Simulation summary

Within rev-vdW-DF2 on r2SCAN+rVV10 geometries, the reaction Zr-O + NH3 → Zr-NH2 + H-O of one molecule with one Zr-O bond in ZrO₂ (amorphous) (at one 2.03 Å bond picked for a low transition state, with the attacked Zr bonded to 7 O, and the leaving O to 3 Zr at angles of 106° and 110° to the bond) (remark: barely checked against measurements; a learned potential made the glass; other bonds change too; probably about 0.2 eV too low, to judge by coupled cluster on molecules; the search is unsure in glasses with a metal; includes the molecule's move from another atom, where it may react more easily; the attacked bond doesn't fully break) is found to have a barrier to reaction from the molecule's energetically most favourable state beside the bond of 0.55 eV.

Re at a substitutional site (Re_Si) in diamond cubic Si (net spin 1 μB at charge 0 and 0 μB at charge -1) was studied in HISS (remark: from an extrapolated curve; such barriers missed their lab check, and real ones can be far lower), where its classical thermal barrier for hole capture from the 1D configuration-coordinate model, starting charge state -1 equals 2.28 eV.

the reaction CH3C(C)CH2* → CH3C(C)CH* + H* on Ir(111) was studied in harmonic transition-state theory on r2SCAN+rVV10//rev-vdW-DF2 (remark: the same calculation in rev-vdW-DF2 missed its lab check on barriers), where its lg(k_fwd/s⁻¹) at 200 °C equals 7.9, its lg(k_fwd/s⁻¹) at 300 °C equals 8.9, its lg(k_fwd/s⁻¹) at 400 °C equals 9.5 and its log10 of the backward rate constant in site⁻¹ s⁻¹ at 300 °C and unit coverages equals 7.2.

The reaction N-H* + Mo(MeCp)(CO)2(NO) → N-Mo(CO)2(NO)* + MeCpH (Mo(MeCp)(CO)2(NO) = dicarbonyl(methylcyclopentadienyl)(nitrosyl)molybdenum) at a full inhibitor layer of acetylacetone (enol) (bound by Hacac + NH2* → C5H7O2* + NH3; 3.4 per nm²), less one molecule per cell, on NH₂/NH-terminated amorphous Si₃N₄ (4.3 NH₂/nm², 4.3 NH/nm²) (1.16 nm² cell, gas at 10 Pa) was studied in transition-state theory on r2SCAN+rVV10 (remark: not checked against measurements; an unconfirmed saddle; its edge-sharing tetrahedra may be unusually reactive; one patch of a glass that a learned potential made; the slab has a lower form; with estimated vibrations), where its log10 of the forward prefactor in s⁻¹ at 250 °C, with the adsorbed state as the initial state equals 11.7 and its log10 of the surface reaction rate constant relative to the adsorbed state, k in s⁻¹, T = 250 °C equals -11.0.

Within HSE06-D3(BJ)//r2SCAN+rVV10, the reaction O-H* + SiMe3(NMe2) → O-SiMe3* + HNMe2 (first ligand exchange) on dried amorphous SiO2, with strained, exposed Si and 1.4 free OH per nm² (1.45 nm² cell) (remark: not checked against measurements; a more strongly bound state lies off this path; one patch of a glass that a learned potential made) is found to have a ΔE_ads before reaction (negative if bound) of -1.10 eV.

2H-MoS2 (P63/mmc) with Re on 12.5% of the Mo sites (2.3×10²¹ cm⁻³) (bulk layered crystal, periodic array of neutral dopants, at the undoped r2SCAN+rVV10 lattice, no spin-orbit coupling) was studied in HSE06 on r2SCAN+rVV10 geometries (remark: not checked against measurements), where its electron Fermi energy (EF − Ec) from the unperturbed host band structure at the same carrier concentration equals 0.186 eV and its density of states at the Fermi energy for a rigid-band model of the pristine host with equal electron density equals 1.8e+22 per eV per cm³.

zinc- and silicon-codoped wurtzite AlN, with 16.7% and 16.7% of cation sites occupied, respectively ((0001) film at +1% biaxial strain, one quasi-random Al32Zn8Si8N48 cell) was studied in r2SCAN+rVV10 (remark: not checked against measurements), where its a-axis lattice constant equals 3.129 angstrom and its lattice constant c equals 4.970 angstrom.

an isolated pair of neutral S and Lu atoms (lowest electronic state found, classical scattering by the repulsive part of the potential, by centre-of-mass energy) was studied in scalar-relativistic r2SCAN (remark: not checked against measurements), where its momentum-transfer cross section at 100 eV equals 3.99 Å², its momentum-transfer cross section at 300 eV equals 2.46 Å², its momentum-transfer cross section at 1000 eV equals 1.29 Å² and its momentum-transfer cross section at 3000 eV equals 0.668 Å².

the (221) Rh surface (Fm3̄m, cubic) (unreconstructed, vicinal to (111)) was studied in r2SCAN+rVV10 on rescaled PBEsol geometries (remark: not checked against measurements; run without spin, though a magnetic state lies lower), where its workfunction equals 4.9 eV. Measurements on Rh (fcc, Fm-3m) find a work function of 4.75 eV (polycrystal).

Off-center N on Mo's site in MoSi₂ (I4/mmm, tetragonal) was studied in PBEsol + defect scattering theory (remark: not checked against measurements; only the initial slope, as a whole at.% may add far less), where its direction-averaged residual resistivity per atomic percent in the dilute limit equals 121 μΩ cm per at.%.

An N atom (in C6H18HfN3; bonded to 2 C and Hf, and to Ga of the surface; one of 2 alike) of the adsorbed product of the step Hf(NMe2)4 → Hf(NMe2)3* + NMe2* on clean GaN(101̄0) (coverage 1.01 per nm²) was studied in r2SCAN ΔSCF on r2SCAN+rVV10 geometries (remark: not checked against measurements; the product may have lower forms), where its N 1s ΔBE (ref.: N bound to 2 C and 1 Hf in gaseous Hf[N(CH3)2]4) equals 1.02 eV, its initial-state (IS) shift of the N 1s core-electron binding energy from that of N attached to 2 C and Hf in gaseous Hf[N(CH₃)₂]₄ equals 2.41 eV and its N 1s BE shift, final-state part (ref. N bonded to 2 C and Hf in TDMAH gas) equals -1.39 eV.

polar orthorhombic (Pca21) HfO2 with Ca on 6.25% of the cation sites and compensating vacancies on 3.12% of the O sites ((111) film at -2% biaxial strain, one quasi-random Hf30Ca2O62 cell) was studied in r²SCAN (remark: not checked against measurements), where its a-axis lattice constant equals 5.211 angstrom, its b-axis lattice parameter equals 5.000 angstrom and its lattice constant c equals 5.074 angstrom.